Computed values

formula	case	functional	remark	Ga 1s binding energy shift in the initial-state approximation, relative to the Ga mean in the pristine film [eV]	Ga 1s binding energy shift in the initial-state approximation, relative to the same atom without the defect [eV]
amorphous Ga-Zn oxide (Ga:Zn = 1:5)	Ga atom (bonded to 4 O; to 5 O without the defect; 2.47 Å from the defect) at an O vacancy with one H 2.6 Å away (charge -1; as H on metal; the missing O was bonded to 1 Ga and 2 Zn; the metals nearest to the vacant site are Zn at 1.4 Å, Zn at 1.5 Å, Zn at 1.8 Å, Ga at 2.5 Å and Zn at 2.9 Å)	r²SCAN	not checked against measurements; a learned potential made the glass; it may ionize in a larger cell; metals trap two of the electrons, and in HSE06 such forms are almost never as stable as charge +1; without the cell's charged background, about 0.2 eV higher per unit of positive charge; with the core hole its sign may differ	0.55	0.47
amorphous In-Ga-Zn oxide (In:Ga:Zn = 2:3:1)	Ga atom (with a share of the trapped electrons; neighbours O at 1.84, 1.96 and 2.15 Å; nearest metal In at 2.84 Å; 1.49 Å from the defect) at an O vacancy (charge 0; the missing O was bonded to 1 In and 2 Ga; nearest metals Ga at 1.5 Å, In at 1.9 Å, Ga at 2.4 Å, Ga at 3.3 Å and Ga at 3.7 Å)	r²SCAN	not checked against measurements; a learned potential made the glass; with the core hole its sign may differ	-0.01	0.06
amorphous mixed oxide of indium, gallium and zinc in the atomic proportions 1:3:6	Ga atom (bonded to 4 O; 3.46 Å from the defect) at an O vacancy (charge +2; the missing O was bonded to 1 Ga and 3 Zn; nearest metals Ga at 2.0 Å, Zn at 2.1 Å, Zn at 2.7 Å, Zn at 2.8 Å and Ga at 3.4 Å)	r²SCAN	not checked against measurements; a learned potential made the glass; without the cell's charged background, about 0.2 eV higher per unit of positive charge; with the core hole its sign may differ	-0.01	-0.03
amorphous In-Ga-Zn oxide (In:Ga:Zn = 1:4:1)	Ga atom (bonded to 4 O; to 5 O without the defect; 2.19 Å from the defect) at an O vacancy (charge 0; the missing O was bonded to 2 Ga and 1 Zn; nearest metals Ga at 1.6 Å, Zn at 1.7 Å, Ga at 2.2 Å, Ga at 2.6 Å and In at 3.3 Å)	r²SCAN	not checked against measurements; a learned potential made the glass; with the core hole its sign may differ	0.28	0.32
InGaZnO4 (amorphous)	Ga atom (bonded to 4 O; to 5 O without the defect; 3.93 Å from the defect) at an O vacancy with one H 2.3 Å away (charge -1; as H on metal; the missing O was bonded to 3 In and 1 Ga; the metals nearest to the vacant site are In at 1.9 Å, In at 1.9 Å, Ga at 2.1 Å, In at 2.6 Å and Ga at 3.6 Å)	r²SCAN	not checked against measurements; a learned potential made the glass; it may ionize in a larger cell; metals trap two of the electrons, and in HSE06 such forms are almost never as stable as charge +1; without the cell's charged background, about 0.2 eV higher per unit of positive charge; with the core hole its sign may differ	-0.42	-0.30
amorphous Ga-Zn oxide (Ga:Zn = 1:1)	Ga atom (bonded to 4 O; to 5 O without the defect; 1.92 Å from the defect) at an O vacancy (charge +2; the missing O was bonded to 2 Ga and 2 Zn; nearest metals Ga at 1.9 Å, Zn at 2.2 Å, Zn at 2.3 Å, Ga at 3.3 Å and Zn at 3.6 Å)	r²SCAN	not checked against measurements; a learned potential made the glass; includes a lasting rearrangement of the glass; without the cell's charged background, about 0.2 eV higher per unit of positive charge; with the core hole its sign may differ	0.59	0.51
amorphous mixed oxide of indium, gallium and zinc in the atomic proportions 1:1:4	Ga atom (bonded to 4 O; 3.04 Å from the defect) at an O vacancy holding one H (charge +1; as H on metal; the missing O was bonded to 2 In and 2 Zn; nearest metals In at 1.9 Å, Zn at 2.0 Å, Zn at 2.2 Å, In at 3.0 Å and Ga at 3.0 Å)	r²SCAN	not checked against measurements; a learned potential made the glass; without the cell's charged background, about 0.2 eV higher per unit of positive charge; with the core hole its sign may differ	0.62	0.67
amorphous oxide of Ga and Zn in the atomic ratio 5:1	Ga atom (bonded to 4 O; 3.02 Å from the defect) at an O vacancy with one H 2.2 Å away (charge -1; as H on metal; the missing O was bonded to 2 Ga and 1 Zn; the metals nearest to the vacant site are Ga at 1.4 Å, Ga at 1.6 Å, Zn at 2.4 Å, Ga at 2.7 Å and Zn at 3.1 Å)	r²SCAN	not checked against measurements; a learned potential made the glass; metals trap two of the electrons; without the cell's charged background, about 0.2 eV higher per unit of positive charge; with the core hole its sign may differ	-0.07	-0.01
amorphous Ga-Zn oxide (Ga:Zn = 2:1)	Ga atom (bonded to 4 O; 2.88 Å from the defect) at interstitial H (charge -1; as H on metal; nearest metals Ga at 1.5 Å, Zn at 2.4 Å, Ga at 2.5 Å, Ga at 2.9 Å and Ga at 3.3 Å)	r²SCAN	not checked against measurements; a learned potential made the glass; usually not the lowest form at this charge; without the cell's charged background, about 0.2 eV higher per unit of positive charge; with the core hole its sign may differ	-0.49	-0.57
amorphous oxide of In and Ga in the atomic ratio 1:5	Ga atom (with a share of the trapped electrons; neighbours O at 1.92, 1.92 and 1.97 Å; nearest metal Ga at 2.50 Å; 1.87 Å from the defect) at an O vacancy (charge 0; the missing O was bonded to 4 Ga; nearest metals Ga at 1.9 Å, Ga at 1.9 Å, Ga at 2.4 Å, Ga at 2.8 Å and Ga at 3.1 Å)	r²SCAN	not checked against measurements; a learned potential made the glass; includes a lasting rearrangement of the glass; with the core hole its sign may differ	-0.10	-0.16
amorphous mixed oxide of indium, gallium and zinc in the atomic proportions 4:2:3	Ga atom (bonded to 4 O; 2.44 Å from the defect) at an O vacancy with one H 2.2 Å away (charge -1; as H on metal; the missing O was bonded to 2 In and 2 Ga; the metals nearest to the vacant site are In at 1.5 Å, Zn at 1.7 Å, In at 2.3 Å, Ga at 2.8 Å and Ga at 3.7 Å)	r²SCAN	not checked against measurements; a learned potential made the glass; metals trap two of the electrons, and in HSE06 such forms are almost never as stable as charge +1; without the cell's charged background, about 0.2 eV higher per unit of positive charge; with the core hole its sign may differ	0.14	0.01
amorphous oxide of In and Ga in the atomic ratio 1:2	Ga atom (bonded to 4 O; 2.75 Å from the defect) at interstitial H (charge +1; as a hydroxyl; nearest metals Ga at 2.6 Å, Ga at 2.6 Å, Ga at 2.7 Å, Ga at 3.1 Å and In at 3.3 Å)	r²SCAN	not checked against measurements; a learned potential made the glass; includes a lasting rearrangement of the glass; without the cell's charged background, about 0.2 eV higher per unit of positive charge; with the core hole its sign may differ	0.32	0.23